Calculated properties

FeCoNi (P3m1, trigonal), (11-20) surface, 4.9 Å slab by PBEsol → mean distance to the nearest neighbour 2.368 Å, distance between the film's outermost nuclei 3.675 Å, shortest distance between two atoms 2.344 Å
NbTiGe2 (Cmmm, orthorhombic), (0 1 0) surface, 4.8 Å slab by PBE → mean distance to the nearest neighbour 2.635 Å, distance between the film's outermost nuclei 2.384 Å, shortest distance between two atoms 2.621 Å
Hf4CN (Cmmm, orthorhombic), (1 0 0) surface, 3.8 Å slab by PBEsol → mean distance to the nearest neighbour 2.185 Å, distance between the film's outermost nuclei 2.788 Å, shortest distance between two atoms 2.150 Å
NaCu4Sb2 (R-3m), (11-20) surface, 4.3 Å film by PBE → mean distance to the nearest neighbour 2.612 Å, distance between the film's outermost nuclei 2.170 Å, shortest distance between two atoms 2.457 Å
TiAl4 (Immm), (001) surface, 21.1 Å film by PBE → mean distance to the nearest neighbour 2.779 Å, distance between the film's outermost nuclei 19.83 Å, shortest distance between two atoms 2.747 Å
β-KBiS2, (11-20) surface, 4.2 Å slab by r2SCAN → mean distance to the nearest neighbour 2.677 Å, distance between the film's outermost nuclei 2.372 Å, shortest distance between two atoms 2.523 Å
CuZn, (110) film, about 8 Å thick, with Ti for the outermost Cu by PBE → mean distance to the nearest neighbour 2.659 Å, height between the outermost atoms 7.810 Å, distance from a replaced site to the nearest atom of the rest of the film 2.672 Å
TiCoSi (Pnma, orthorhombic), (0 1 0) surface, 7.3 Å slab by PBEsol → mean distance to the nearest neighbour 2.312 Å, distance between the film's outermost nuclei 5.911 Å, shortest distance between two atoms 2.231 Å
Pd2Ga (Pnma), (001) surface, 11.7 Å film by PBEsol → mean distance to the nearest neighbour 2.521 Å, distance between the film's outermost nuclei 10.37 Å, shortest distance between two atoms 2.435 Å
ordered GaTe0.5Se0.5 (P-3m1, trigonal), freestanding sheet, 1L nanosheet by PBE+D3(BJ) → mean distance to the nearest neighbour 2.514 Å, height between the outermost atoms 4.908 Å, lattice constant a 3.930 Å
BeHg2Zn2Te5 (R3m, rhombohedral), (11-20) surface, 6.6 Å slab by PBE → mean distance to the nearest neighbour 2.627 Å, distance between the film's outermost nuclei 5.199 Å, shortest distance between two atoms 2.387 Å
BeZn2SSe2 (P3m1, trigonal), (11-20) surface, 5.7 Å slab by r2SCAN → mean distance to the nearest neighbour 2.240 Å, distance between the film's outermost nuclei 4.354 Å, shortest distance between two atoms 2.065 Å